Calculated properties

formula; symmetry; method; static index of refraction (electronic only); ε∞; real part of the complex refractive index at 589 nm; long-wavelength birefringence; double refraction for 589 nm light; photon energy at which the direct absorption coefficient reaches 1 μm⁻¹ [eV]
rhombohedral BaAcSbTe; R3m; r2SCAN+rVV10 shifted to the HSE06 gap; 2.90; 8.43; 3.19; 0.084; 0.017; 1.36